Within r2SCAN, the (001) surface of GeAs2O5 in Pbcn is found to have an E_surf of 0.11 J/m2.
Within PBEsol, the (0001) surface plane of Mg3Cu3Be in P3m1 is found to have an E_surf of 0.85 J/m2.
Within vdW-DF3-opt2, AsP6 in P2 is found to have an E_f of 0.04 eV/atom.
Within HSE06, CuHg2PCl2 in Fdd2 is found to have a calculated direct band gap of 2.49 eV and a mass per unit volume of 5.57 g/cm^3.
Within HSE06, NbV3O10 in P-4m2 is found to have a calculated direct band gap of 2.61 eV and a calculated Eg^SOC of 2.61 eV.
A dilute Cu impurity in MgTi4C2N3 in P3m1 was studied in r2SCAN, where its copper heat of solution equals 1.71 eV, its enthalpy of solution of Cu at saturation equals 1.82 eV, its misfit volume of Cu equals 7.1 Å3 and its heat of solution at saturation minus that from the element equals 0.11 eV.
Within r2SCAN, a neutral O vacancy in Ta2Te3O14 in P21/c is found to have a change in net magnetic moment per vacancy of 0.00 μB.
Within r2SCANh, TlAgZn7Be7S16 in Cm is found to have a calculated band gap of 1.76 eV.
Within r2SCAN+rVV10, AlZr3Si2Te3 in Pmmn is found to have an incompressibility of 74 GPa.
Within r2SCAN, LuCo4B4 in P4_2/nmc is found to have a highest magnetic moment on any atom of 0.61 μB, a magnetization of 0.00 T, a magnitude of the spin polarisation P at the Fermi energy of 0.00 % and an energy change from FM to the most stable non-FM ordering of -5 meV per magnetic atom.
FeTa2N3 in P6_3/mmc was studied in r2SCAN, where its V/N equals 10.3 Å3/atom.
Within r2SCAN, Cr3Mn13Si6 in P4mm is found to have a magnetic moment of 0.19 Bohr magnetons per atom.
NaZr8Al2Sn4N4 in Pm was studied in r2SCAN, where its modulus of rigidity (G) equals 37 GPa and its Young's modulus (Y) equals 96 GPa.
The (021) surface plane of ThSiO in Cmcm was studied in r2SCAN, where its DFT-r2SCAN adsorption energy of atomic hydrogen equals -0.29 eV.
The (100) surface plane of Ga4Al2O9 in C2/m was studied in r2SCAN, where its ionization potential equals 7.06 eV.
Within derived from HSE06, and from the study of self-trapping (r2SCAN, with the carrier's self-interaction removed), with any spin-orbit correction, Rb8Zn8Mo12O47(O2) in P1 is found to have a calculated band gap (including any spin-orbit correction) minus the self-trapped hole level depth of 2.09 eV.
Within r2SCAN, CeN in Fm-3m (no spin) is found to have a modulus of rigidity (G) of 81.8 GPa and a Young's modulus (Y) of 210 GPa.
PdHf8Sb4Te8 in R-3m was studied in r2SCAN, where its magnetic moment equals 0.00 Bohr magnetons per atom.
Within HSE06, LiCu2SbS4 in I-42m is found to have a calculated direct band gap of 1.51 eV, a calculated Eg^SOC of 1.49 eV, a mass per unit volume of 3.91 g/cm^3 and a signed distance to the hull of all other phases (positive above) of -1 meV per atom.
MnHf3Se7 in P-3 was studied in r2SCAN+rVV10, where its modulus of rigidity (G) equals 30 GPa and its Young's modulus (Y) equals 72 GPa.
BaHf12S8 in P2_1/m was studied in r2SCAN, where its E_f equals -1.34 eV/atom.
Within r2SCAN+rVV10, the (210) surface plane of Ca3CdSe4 in Pm-3m is found to have an E_surf of 0.78 J/m2.
iridium(VI) oxide in R-3c was studied in r2SCAN, where its incompressibility equals 131 GPa.
Within r2SCAN, Ba2Pt in P-3m1 is found to have an E_f of -0.72 eV/atom.